crystal	method	E_f [eV per atom]
C11b Hf2Cu	PET-OMAD-S (machine-learned potential)	-0.2